First-principles data

When orthorhombic magnesium metatitanate in #63 is calculated with MACE-MPA-0 (machine-learned potential), the formation enthalpy is -2.96 eV/atom. As measured, MgTiO3 (R-3) has a formation enthalpy of -1571.8 kJ/mol (298 K). When KNaLiP in R3m is calculated with TPSS (remark: doubtful: it includes the strain energy of another functional's geometry), the formation enthalpy is -0.43 eV/atom. We ran SevenNet-0 (machine-learned potential) on tetragonal Sc$_{2}$CuO$_{4}$ in #130 (remark: not the ground state) and found that its formation enthalpy is -2.66 eV/atom. We ran DFT-PBEsol on In2Ga3Sb5 in I-4m2 and found that its formation enthalpy is -0.09 eV/atom. We ran DFT-r2SCAN on Pd7Tl in I4/mmm and found that its formation enthalpy is -0.12 eV/atom. When orthorhombic HfSn$_{3}$Zr$_{4}$N$_{2}$ in #69 is calculated with DFT-r2SCAN, the formation enthalpy is -0.43 eV/atom. We ran WC on MgZnSe2 in R-3m and found that its formation enthalpy is -0.87 eV/atom. When orthorhombic InAl$_{2}$PAs$_{2}$ in #71 is calculated with r²SCAN+SOC, the formation enthalpy is -0.22 eV/atom. When tetragonal Au$_{4}$Sn$_{3}$ in #139 is calculated with PET-OMat-S (machine-learned potential), the formation enthalpy is -0.09 eV/atom. When monoclinic Ta$_{10}$PdPt in #12 is calculated with DFT-HSE06, the formation enthalpy is -0.20 eV/atom. When rhombohedral Zr$_{2}$CrZn$_{3}$ in #166 is calculated with optB86b-vdW (remark: doubtful: it includes the strain energy of another functional's geometry), the formation enthalpy is -0.14 eV/atom. We ran rVV10 on Pt3S2Se4 in P-3m1 and found that its formation enthalpy is -0.38 eV/atom. We ran MACE-MPA-0 (machine-learned potential) on tetragonal MoRh$_{2}$Al in #139 and found that its formation enthalpy is -0.43 eV/atom. When PbSi2Ge2 in Cm is calculated with SOGGA, the formation enthalpy is 0.20 eV/atom. When tetragonal CsHg$_{4}$P$_{2}$As in #123 is calculated with PBEsol+D3(BJ), the formation enthalpy is 0.05 eV/atom. When tetragonal Y$_{2}$Ni$_{3}$P$_{4}$ in #115 is calculated with DFT-r2SCAN, the formation enthalpy is -1.14 eV/atom. When cubic ZrIrLiAl in #216 is calculated with DFT-HSE06, the formation enthalpy is -0.84 eV/atom. We ran DFT-r2SCAN on Ga3Al2BAs6 in P3m1 and found that its formation enthalpy is -0.34 eV/atom. When hexagonal Sc$_{2}$Te in #186 is calculated with DFT-r2SCAN, the formation enthalpy is -0.70 eV/atom. When tetragonal CaPdSi in #129 is calculated with DFT-PBEsol, the formation enthalpy is -0.73 eV/atom. When monoclinic ordered MgLaAuSi$_{1.5}$Ge$_{0.5}$ in #5 is calculated with vdW-DF-cx (remark: doubtful: it includes the strain energy of another functional's geometry), the formation enthalpy is -0.66 eV/atom. When CaRhNiGe2 in I-4m2 is calculated with DFT-PBEsol, the formation enthalpy is -0.67 eV/atom. We ran DFT-r2SCAN on tetragonal Ba$_{2}$Sr$_{2}$As$_{2}$O in #139 and found that its formation enthalpy is -1.89 eV/atom. We ran DFT (LDA) on rhombohedral ordered Ba$_{0.25}$Ca$_{0.75}$Pb$_{2}$ in #155 and found that its formation enthalpy is -0.23 eV/atom.